Computed values

Task: estimate the ωB97M-V//ωB97X-D3(BJ) result for the gas-phase dissociative electron attachment e⁻ + Hf(MeCp)2(OMe) → Hf(MeCp)2 + OCH3⁻ (remark: not checked against measurements; a ground state's spin is unsure).
Answer: thermochemical threshold energy at 0 K 3.66 eV